First-principles data

SrNiSi [#14] by r2SCAN => average Sr Bader charge 1.35 e, average Ni Bader charge -0.89 e, average Si Bader charge -0.46 e
Ba2VO(PO4)2 [C2/c] by r2SCAN+U => magnetization M 0.1 μ_B/atom